Task: estimate the PBEsol ΔSCF on r²SCAN+rVV10 geometries result for an N atom (in C4H13N2Si; bonded to 2 C and Si) of the adsorbed product of the step SiH(NMe2)3 → SiH(NMe2)2* + NMe2* on clean wz-ZnO(10-10) surface (adsorption density 0.75 nm⁻²) (remark: not checked against measurements; the product may have lower forms).
Answer: N 1s XPS chemical shift vs. gas-phase SiH[N(CH3)2]3 (N bonded to 2 C and Si) 0.68 eV